{"compound": "LaPt2B", "space_group": "P6222", "system": "r2SCAN structure", "method": "r2SCAN + Boltzmann transport with a constant mean free path", "remark": "not checked against measurements", "orbital magnetoresistance with the field perpendicular to the current (three-axis average, field × mean free path = 100 T nm) [%]": 1.4, "orbital magnetoresistance with the field perpendicular to the current (three-axis average, field × mean free path = 1000 T nm) [%]": 47, "longitudinal orbital magnetoresistance Δρ/ρ at Bℓ = 100 T nm, averaged over three axes [%]": 0.41, "longitudinal orbital magnetoresistance Δρ/ρ at Bℓ = 1000 T nm, averaged over three axes [%]": 8.8}
{"compound": "polar Pca2₁ phase of HfO2 with 3.12 cat.% La and 3.12 cat.% Ta", "system": "at zero stress, single quasirandom Hf30LaTaO64 supercell without domain walls, tensor axes: 1 long axis, 3 along P (P = 0 in fluorite)", "method": "LDA", "remark": "not checked against measurements", "d33 [pm/V]": -2.9, "d31 [pm/V]": -1.9, "d32 [pm/V]": -1.6, "d15 [pm/V]": -1.7, "d24 [pm/V]": 7.9, "effective thin-film piezoelectric constant d33,f, clamped in plane, along c [pm/V]": -4.10}
{"compound": "adsorbed CH3CHC on Al-terminated RuAl(100)", "method": "rev-vdW-DF2", "q_Bader(ads) [e]": -1.47, "adsorption-induced work function shift Δφ for a surface area of 1.07 nm² per adsorbate [eV]": 0.01, "highest unscaled harmonic adsorbate frequency ω_max [cm⁻¹]": 3007}
{"compound": "gas-phase reaction Si(nPr)(OMe)3 + HF → SiF(OMe)3 + C3H8", "method": "transition-state theory on CCSD(T)//PBE0-D3(BJ)", "remark": "not checked against measurements; the barrier from the reactants' complex may be much higher", "common logarithm of the pseudo-unimolecular rate constant in s⁻¹ at 200 °C with the co-reactant at 100 Pa": -14.0, "common logarithm of the pseudo-unimolecular rate constant in s⁻¹ at 300 °C with the co-reactant at 100 Pa": -11.1, "common logarithm of the pseudo-unimolecular rate constant in s⁻¹ at 400 °C with the co-reactant at 100 Pa": -9.1}
{"compound": "β-Ga2O3", "space_group": "C2/m", "system": "Li on Ga's site next to N on O's site, in its lowest form at each charge", "method": "DD-r2SCAN", "remark": "not checked against measurements", "relaxation volume ΔV_rel of the +3 charge state, Fermi energy at the valence band edge [Å^3]": 7.9, "relaxation volume in charge state +3 with the Fermi level at the conduction band minimum [Å^3]": 29.4, "change in formation energy per unit tensile biaxial strain in the (001) plane for charge state +3 with the Fermi level at the valence band maximum [meV/%]": -151, "strain coefficient of the formation energy for uniaxial stress along [100], tension positive, charge state q = +3, E_F = VBM [meV/%]": -58}
{"compound": "a-In–Ga–Zn–O with cation ratio In:Ga:Zn = 1:2:1", "system": "Ga atom (with a share of the trapped electrons; neighbours O at 1.89, 1.94 and 1.95 Å; nearest metal In at 2.81 Å; 1.81 Å from the defect) at an O vacancy holding one H (charge -1; as H on metal; the missing O was bonded to 1 In, 2 Ga and 1 Zn; nearest metals Ga at 1.8 Å, In at 2.0 Å, In at 2.2 Å, Zn at 2.5 Å and In at 3.2 Å)", "method": "r²SCAN", "remark": "a learned potential made the glass; the structure isn't a minimum in HSE06; metals trap two of the electrons, and in HSE06 such forms are almost never as stable as charge +1", "n_s(defect) − n_s(no defect) within the same atom's sphere": 0.13}
{"compound": "(001)-oriented SrTiO3/SrHfO3 perovskite superlattice", "system": "1 and 1 cation planes in turn, stress-free, space group Pc, pseudocubic axes a ≤ b", "method": "LDA", "remark": "not checked against measurements; the cell is polar, so this may be a frozen ferroelectric's response; its symmetry isn't settled; omits the quantum motion that keeps real SrTiO3 non-polar", "ionic polarisation (point-charge model, formal valences) [μC/cm²]": 11.6}
{"compound": "amorphous SiO2 with 4.1 OH per nm²", "system": "reaction Ru(tmm)(CO)3 → Ru(tmm)(CO)2* + CO (Ru(tmm)(CO)3 = tricarbonyl(trimethylenemethane)ruthenium) at a full inhibitor layer of HCOOH (bound by HCOOH + OH* → CHO2* + H2O; 4.1 per nm²), 1.45 nm² cell, gas at 10 Pa", "method": "transition-state theory on rev-vdW-DF2//r2SCAN+rVV10", "remark": "not checked against measurements; an unconfirmed saddle; one patch of a glass that a learned potential made; the slab has a lower form; with estimated vibrations", "k_B T² d ln k/dT for the reaction from the adsorbed state at 250 °C [eV]": 1.77, "log10 k_fwd (k_fwd in s⁻¹, adsorbed reactant) at 250 °C": -5.1, "log10(k_rev/s⁻¹) at 250 °C": 11.9, "log10 of the reaction probability per surface collision at 250 °C": -19.3}
{"compound": "silicon-rich hydrogenated amorphous silicon nitride (SiN:H) with 13% H (modelled as Si52N56H16)", "system": "reaction Si-N + NH3 → Si-NH2 + H-N of one molecule with one Si-N bond, at one 1.78 Å bond picked as typical, with the attacked Si bonded to 3 N and 1 Si, and the leaving N to 3 Si at angles of 116° and 122° to the bond", "method": "PBE0-D3(BJ) on r2SCAN+rVV10 geometries", "remark": "the glass is a bond-switching model", "calculated electronic gap of the cell at k = 0 before the gas molecule enters [eV]": 4.08, "calculated Γ-point electronic gap of the cell in the initial state (molecule in place, not yet reacted) [eV]": 4.07}
{"compound": "diamond cubic Si", "space_group": "Fd-3m", "system": "point defect Ti_i", "method": "r²SCAN", "minimum Ti–Si interatomic distance in charge state +2 [Å]": 2.46, "minimum Ti–Si interatomic distance in charge state +1 [Å]": 2.45}
{"compound": "reaction Ti(N(CH3)2)(NH3)* → Ti(N(CH3)2)(NH2)* + H* on N/Ti-terminated TiN(100)", "method": "harmonic transition-state theory on r2SCAN+rVV10//rev-vdW-DF2", "remark": "the same calculation in rev-vdW-DF2 missed its lab check on barriers; the barrier may be too low, as DFT didn't follow the whole path", "log10 of the rate constant of the forward reaction in s⁻¹ at 200 °C": 10.2, "log10 of the rate constant of the forward reaction in s⁻¹ at 300 °C": 10.7, "log10 of the rate constant of the forward reaction in s⁻¹ at 400 °C": 11.0, "log10 of the reverse rate coefficient in s⁻¹ per surface site at 300 °C, for unit coverages of the reacting species": 0.7}
{"compound": "a-In–Ga–Zn–O with cation ratio In:Ga:Zn = 1:3:2", "system": "Ga atom (with a share of the trapped electrons; neighbours O at 1.80, 1.86 and 1.96 Å; nearest metal Ga at 2.47 Å; 1.45 Å from the defect) at an O vacancy (charge 0; the missing O was bonded to 3 Ga; nearest metals Ga at 1.4 Å, Ga at 1.7 Å, Ga at 2.1 Å, Ga at 3.5 Å and Ga at 3.5 Å)", "method": "r²SCAN", "remark": "a learned potential made the glass", "n_s(defect) − n_s(no defect) within the same atom's sphere": 0.07}
{"compound": "the gas-phase reaction MoOCl3 + NH3 → MoOCl2(NH2) + HCl", "method": "r2SCAN-D4//PBE0-D3(BJ)", "remark": "not checked against measurements", "reaction enthalpy change, ΔH_rxn (298 K) [kJ/mol]": 40.6}
{"compound": "the reaction Ir(C2H4)* → Ir* + C2H4* on Si-terminated IrSi(011) (axes b < a < c)", "method": "optB88-vdW//rev-vdW-DF2", "remark": "the same calculation in rev-vdW-DF2 missed its lab check", "reaction barrier measured from the adsorbed reactant [eV]": 1.27}
{"compound": "O vacancy in amorphous Ga–Zn–O with a cation ratio Ga:Zn of 2:1", "system": "S6 (168-atom structural model)", "method": "HSE06 (relaxed in HSE06) + transition-state theory with r2SCAN prefactors", "remark": "a learned potential made the glass; not checked against measurements", "activation energy E_a for diffusion of the defect with charge +2 between 100 and 400 °C [eV]": 1.13, "log D_0 (base 10, D_0 in cm²/s) from the Arrhenius relation D = D_0 exp(-E_a/kT), q = +2, 100 to 400 °C": -1.7}
{"compound": "monoclinic InGaZnO4 (indium gallium zinc oxide)", "space_group": "P2/m", "system": "(H_i + O_i) complex, Ga and Zn ordered in rows, charge 0, spin 1/2, about C1 symmetry, nucleus: O with 1 H at 0.97 Å, 1 Ga at 1.86 Å and 2 Zn at 1.97 to 2.20 Å, part of the defect, 2.23 Å from the atom with the most spin", "method": "PBEsol on HSE06 geometries", "remark": "this charge is never the stable one", "isotropic ¹⁷O hyperfine constant A_iso [MHz]": -28.6, "b(¹⁷O) in A∥ = a + 2b [MHz]": -27.7, "eQV_zz/h at the ¹⁷O nucleus [MHz]": -4.30, "integrated spin magnetization in the atom's Voronoi volume [electrons]": 0.150}
{"compound": "nitrided SiO2 on Si(001)", "system": "Si atom (bonded to 1 F at 1.60 Å and 3 Si at 2.34 to 2.40 Å; bonded to the added F; 1.4 Å into the Si from the interface) at a Si dangling bond (backed by three Si) with added F (charge 0; 0.6 Å into the Si from the interface) in a stack", "method": "HSE06 ΔSCF", "remark": "atoms' shifts narrowly missed their lab check; one small model of the interface; the frozen core made Si's shifts 12% too large in test molecules", "change in the same atom's Si 2p binding energy on introducing the defect [eV]": 0.99}
{"compound": "solid Cu(C11H19O2)(C8H18Si2) (C11H19O2 has SMILES CC(C)CC(=O)C=C([O-])C(C)(C)C, C8H18Si2 has SMILES C[Si](C)(C)C#C[Si](C)(C)C)", "system": "molecular crystal, space group P21/c, 4 formula units per primitive cell", "method": "r2SCAN-D4//rev-vdW-DF2", "remark": "the same calculation in rev-vdW-DF2 missed its lab check on differences between like compounds; melting and decomposition are ignored; this method overstates metal-organics' vapor pressures, on average over tenfold; a very soft mode may overstate the entropy and pressure", "vapour pressure at 25 °C expressed as log₁₀(p/Pa)": -1.3, "vapour pressure at 75 °C expressed as log₁₀(p/Pa)": 1.9, "vapour pressure at 125 °C expressed as log₁₀(p/Pa)": 4.2, "vapour pressure at 175 °C expressed as log₁₀(p/Pa)": 6.0, "temperature at which the vapour pressure of the solid reaches 1 Torr [K]": 353}
{"compound": "a-In–Ga–Zn–O with cation ratio In:Ga:Zn = 4:1:1", "system": "O atom (bonded to 3 In and 1 Ga; 3.62 Å from the defect) at interstitial H (charge +1; as a hydroxyl; nearest metals In at 2.5 Å, In at 2.6 Å, In at 2.8 Å, Ga at 3.1 Å and In at 3.1 Å)", "method": "r²SCAN", "remark": "such values missed their lab check; a learned potential made the glass", "electric quadrupole coupling constant C_Q of the O-17 nucleus [MHz]": 2.53, "asymmetry η_Q of the quadrupole coupling tensor": 0.48}
{"compound": "gaseous InMe(NHtBu)", "system": "name: (tert-butylamido)(methyl)indium", "method": "ωB97M-V//ωB97X-D3(BJ)", "indium 5p content of the orbital vacated by vertical electron removal [%]": 37, "indium 5s content of the orbital vacated by vertical electron removal [%]": 30, "carbon 2p content of the orbital vacated by vertical electron removal [%]": 16, "nitrogen 2p content of the orbital vacated by vertical electron removal [%]": 4, "share of the vertical-ionization hole orbital not accounted for by the isolated atoms' occupied shells [%]": 6, "r_rms of the orbital vacated on vertical ionisation [Å]": 2.0}
{"compound": "amorphous silicon oxycarbide with 9% C and without H, containing one interstitial Mo atom", "system": "net charge 0, mean of the cells", "method": "DD-PBE0 on r2SCAN geometries", "remark": "not checked against measurements; the glass is a bond-switching model", "barrier to diffuse 10 Å from its lowest-energy site [eV]": 3.29}
{"compound": "a Si dangling bond (backed by three C) near the interface of nitrided SiO2 on the polar faces of 4H-SiC", "system": "0.7 Å into the 4H-SiC from interface 1, the Si face, (0001), of 4H-SiC against nitrided SiO2, total charge 0, reaction: Si• + H2 → Si-H + H", "method": "r²SCAN", "remark": "one path at one site in one model; the end was held apart, and is no minimum; a doubtful saddle; no saddle lies above both ends; only H's modes are counted; the same calculation in HSE06 missed its lab check", "ΔZPE of the forward barrier for H [eV]": -0.096, "zero-point energy contribution to the forward reaction barrier for deuterium [eV]": -0.068, "ZPVE correction to the reverse reaction barrier with H [eV]": 0.000, "zero-point correction to the reverse barrier with deuterium [eV]": 0.000, "ZPE correction to the reaction energy (H) [eV]": -0.096, "ΔE_ZPE (reaction, D) [eV]": -0.068}
{"compound": "single Ru adatom on Cu(100) with 0.25 ML Ni substituted into the top layer", "method": "r2SCAN+rVV10", "remark": "the added element's arrangement is assumed", "adatom–surface-atom exchange energy [eV]": -0.306}
{"compound": "AlHCp adsorbed on Al-terminated θ-CuAl2(001)", "method": "rev-vdW-DF2", "minimum Al-Al bond length between adsorbate and surface [Å]": 2.60, "shortest H-Al distance (adsorbate H, surface Al) [Å]": 1.72, "longest Al-C bond length in the adsorbate [Å]": 2.45, "largest C-C bond length inside the adsorbate [Å]": 1.43, "aluminum–hydrogen bond length in the adsorbate [Å]": 1.86}
{"compound": "a-TiO2 (4.1 OH/nm²)", "system": "reaction [C2H5O]* + Hf(NMe2)4 → NMe2* + [C2H5O]Hf(NMe2)3 (Hf(NMe2)4 = tetrakis(dimethylamido)hafnium) at a full inhibitor layer of ethanol (bound by EtOH + OH* → C2H5O* + H2O; 4.1 per nm²), less one molecule per cell,, cell footprint 1.46 nm²", "method": "rev-vdW-DF2//r2SCAN+rVV10", "remark": "not checked against measurements; one patch of a glass that a learned potential made", "ΔE, separated reactants → separated products [eV]": 0.00}
{"compound": "monoclinic ZrO2, space group P21/c, doped with nickel (6.25% of cation sites) and containing 3.12% compensating oxygen vacancies", "system": "zero external stress, random alloy modelled by one Zr30Ni2O62 SQS", "method": "LDA", "remark": "not checked against measurements", "shortest lattice parameter of the pseudocubic cell [Å]": 5.091, "median of the three pseudocubic lattice parameters [Å]": 5.150, "longest pseudocubic lattice constant [Å]": 5.248}
{"compound": "cubic NiSi2 (nickel silicide)", "space_group": "Fm-3m", "system": "slip along [100] on the (001) plane, glide-plane interlayer distance 1.31 Å, compressed 3% perpendicular to the slip plane, enthalpy at that constant normal stress", "method": "LDA on r2SCAN geometries", "remark": "not checked against measurements", "γ_us (normal and lateral relaxation) [mJ/m²]": 1604}
{"compound": "a-In–Ga–Zn–O with cation ratio In:Ga:Zn = 4:2:3", "system": "In atom (with a share of the trapped electrons; neighbours O at 2.13, 2.13 and 2.26 Å; nearest metal In at 2.81 Å; 1.49 Å from the defect) at an O vacancy (charge 0; the missing O was bonded to 3 In; nearest metals In at 1.5 Å, In at 2.1 Å, In at 2.5 Å, Zn at 2.8 Å and Zn at 3.3 Å)", "method": "LAK on r2SCAN geometries", "remark": "such values missed their lab check, which had only other elements; a learned potential made the glass", "¹¹⁵In NQCC (C_Q) [MHz]": 273, "asymmetry η_Q of the quadrupole coupling tensor": 0.35}
{"compound": "non-crystalline In-Ga oxide of metal composition In:Ga = 1:2", "system": "Ga atom (bonded to 5 O; to 6 O without the defect; 3.71 Å from the defect) at an O vacancy (charge 0; the missing O was bonded to 1 In and 2 Ga; nearest metals Ga at 1.4 Å, Ga at 2.0 Å, In at 2.1 Å, Ga at 3.4 Å and Ga at 3.4 Å)", "method": "LAK on r2SCAN geometries", "remark": "such values missed their lab check; a learned potential made the glass; the sign means little, as η is near 1", "C_Q(⁷¹Ga) [MHz]": 15.9}
{"compound": "H-terminated Si(001)-(2×1)", "system": "reaction Si2H6(g) + H* → Si2H5* + H2(g) (exchange with a surface group; the molecule's Si atom gives one of its own H atoms to the leaving group, and takes the surface's) at a surface Ge atom next to Ge, cell cross-section 2.36 nm² parallel to the surface", "method": "transition-state theory on rev-vdW-DF2//r2SCAN+rVV10", "remark": "not checked against measurements", "log10 of the rate constant in s⁻¹ from the adsorbed state at 800 °C": 4.4}
{"compound": "RuF2 + H → RuF + HF reaction with all species adsorbed on Ru(0001)", "method": "rev-vdW-DF2", "remark": "this method puts whole depositions too far uphill", "reaction energy with each species adsorbed separately [eV]": 0.38}
{"compound": "tetragonal intermetallic Zr2Au", "space_group": "I4/mmm", "system": "relaxed using the r2SCAN functional", "method": "PBEsol + Boltzmann transport with a constant mean free path", "remark": "the same calculation in r2SCAN missed its lab check; the lattice has imaginary phonons at 295 K in one or more functionals", "effective carrier density derived from the magnitude of the averaged Hall coefficient at 295 K [×10²² cm⁻³]": 8.76, "Hall mobility μ_H at 295 K per nanometer of mean free path [cm²/Vs]": 0.395}